Computed values

* amorphous SiO₂ with 4.1 OH/nm², tricarbonyl(2,3-dimethylbutadiene)ruthenium adsorbed on a full inhibitor layer of trimethoxy(propyl)silane (bound by Si(nPr)(OMe)3 + H* → SiC5H13O2* + CH4O; 2.8 per nm²), less one molecule per cell,, slab cell with a surface area of 1.45 nm²: transition-state theory on r2SCAN+rVV10 (remark: not checked against measurements; one patch of a glass that a learned potential made; the slab has a lower form; with estimated vibrations) Arrhenius activation energy of molecular desorption (250 °C) 0.79 eV, log10 of the prefactor of molecular desorption in s⁻¹ (250 °C) 18.4, log10 of the rate constant of molecular desorption in s⁻¹ (150 °C) 9.0, log10 of the rate constant of molecular desorption in s⁻¹ (250 °C) 10.9, log10 of the rate constant of molecular desorption in s⁻¹ (350 °C) 12.1